{"compound": "rhombohedral Hf3N2", "space_group": "R3m", "system": "-1.6% biaxial strain in the (10-10) plane", "method": "PBE", "V/N [Å³/atom]": 13.7}
{"compound": "alpha-AlLiO2", "space_group": "R-3m", "system": "-0.5% uniaxial strain along [0001]", "method": "GW (G0W0 from PBE)", "computed smallest direct gap [eV]": 9.065}
{"compound": "rhombohedral I3P", "space_group": "R-3", "method": "CHGNet 0.3.0+D3(BJ) (machine-learned potential)", "V/N [Å³/atom]": 37.7}
{"compound": "Cl2Mg", "system": "freestanding sheet", "method": "WC", "average in-plane Young's modulus Y2D [N/m]": 37.07}
{"compound": "InSb3Se4Te2", "system": "freestanding sheet", "method": "HSE06@PBE", "computed smallest direct gap [eV]": 1.286}
{"compound": "trigonal Cl3CuNa2", "space_group": "P-3m1", "system": "at 3 GPa", "method": "PBEsol", "change in cell volume [%]": -6.463}
{"compound": "orthorhombic CeO6Th2", "space_group": "Immm", "system": "-1.6% uniaxial strain along [001]", "method": "MACE-MPA-0 (machine-learned potential)", "V/N [Å³/atom]": 14.3}
{"compound": "Bi4Se5Te", "system": "freestanding sheet", "method": "PBEsol", "ΔEf [eV atom⁻¹]": -0.33}